First-principles data

OH-terminated amorphous SiO2 (4.1 OH nm⁻²), reaction O-H* + Mo(cht)(CO)3 → O-Mo(CO)3(cht·H)* (Mo(cht)(CO)3 = tricarbonyl(cycloheptatriene)molybdenum) at a full inhibitor layer of bis(dimethylamino)dimethylsilane (bound by SiMe2(NMe2)2 + H* → SiC4H12N* + C2H7N; 2.1 per nm²), less one molecule per cell,, slab cell with a surface area of 1.45 nm² by rev-vdW-DF2//r2SCAN+rVV10 (remark: not checked against measurements; a lower path may exist; one patch of a glass that a learned potential made; the reference layer relaxed to a lower form; the slab has a lower form) => transition-state energy (relative to the separated reactants) 0.87 eV, activation barrier (from the adsorbed state) 1.60 eV, shift of the transition-state energy by the inhibitor (inhibited less uninhibited surface, each at its best site) 0.83 eV
clean (0001) facet of Ru, reaction Hf(NEtMe)4 → Hf(NEtMe)3* + NEtMe* (Hf(NEtMe)4 = tetrakis(ethylmethylamido)hafnium) at a full inhibitor layer of 3-hexyne (bound by hexyne → C6H9* + ½ H2; 3.2 per nm²), slab cell with a surface area of 1.57 nm² by r2SCAN+rVV10 (remark: not checked against measurements; from a constrained structure, not a true saddle; the inhibitors move aside, over an unknown barrier) => transition-state energy (relative to the separated reactants) 3.82 eV, activation barrier (from the adsorbed state) 4.66 eV, shift of the transition-state energy by the inhibitor (inhibited less uninhibited surface, each at its best site) 6.90 eV
amorphous Si3N4 with 4.3 NH2 and 4.3 NH per 100 Å² of surface, reaction [C5H9O2]* + MoCl5 → Cl* + [C5H9O2]MoCl4 at a full inhibitor layer of pivalic acid (bound by tBuCOOH + NH2* → C5H9O2* + NH3; 3.4 per nm²), less one molecule per cell,, slab cell with a surface area of 1.16 nm² by r2SCAN+rVV10 (remark: not checked against measurements; its edge-sharing tetrahedra may be unusually reactive; one patch of a glass that a learned potential made; the slab has a lower form) => transition-state energy (relative to the separated reactants) 1.77 eV, activation barrier (from the adsorbed state) 2.91 eV, reaction energy (from the separated reactants to the adsorbed products) -0.53 eV, reaction energy (from the separated reactants to the separated products) -0.08 eV
clean (110) facet of W, reaction HfCl4 → HfCl3* + Cl* at a full inhibitor layer of 1-hexyne (bound by BuCCH → C6H9* + ½ H2; 5.4 per nm²), slab cell with a surface area of 1.48 nm² by optB88-vdW//r2SCAN+rVV10 (remark: not checked against measurements; the inhibitors move aside, over an unknown barrier; the top may be a constrained point on the way into the layer) => transition-state energy (relative to the separated reactants) 1.60 eV, shift of the transition-state energy by the inhibitor (inhibited less uninhibited surface, each at its best site) 4.05 eV
OH-terminated amorphous Al2O3 (7.2 OH nm⁻²), reaction [C2H3O2]* + HfCl4 → Cl* + [C2H3O2]HfCl3* at a full inhibitor layer of acetic acid (bound by AcOH + OH* → C2H3O2* + H2O; 5.4 per nm²), slab cell with a surface area of 1.11 nm² by ωB97M-V//r2SCAN+rVV10 (remark: not checked against measurements; one patch of a glass that a learned potential made; the reference layer relaxed to a lower form; the slab has a lower form) => transition-state energy (relative to the separated reactants) 0.03 eV, activation barrier (from the adsorbed state) 2.07 eV, reaction energy (from the separated reactants to the adsorbed products) 0.03 eV